Rb2PbO3 in Cmc21
functional: r²SCAN
density ρ: 5.78 g/cc
decomposition energy (negative if stable): -43 meV/atom
atomization energy per atom: 3.49 eV atom⁻¹
experimental value: Rb2PbO3 (Pnma): density = 5.84 g/cm³ (single crystal, X-ray density, X-ray diffraction)

GaMoO3 in #15
functional: Boltzmann equation in r2SCAN+U
remark: without scattering by spins
ratio of κ_ph along the most conductive direction to that along the least conductive (300 K, Boltzmann equation, r²SCAN+U): 1.48
smallest principal value of the lattice thermal conductivity tensor at 300 K from the Boltzmann transport equation with r²SCAN+U: 11.83 W m-1 K-1
r2SCAN+U BTE lattice thermal conductivity κ_lat at 300 K, averaged over x, y and z: 14.49 W m-1 K-1

BaLaCuTe3 in #62
functional: r²SCAN
r2SCAN-calculated ε_inf: 7.58

MgCrF6 in #148
functional: r²SCAN
K_0: 28 GPa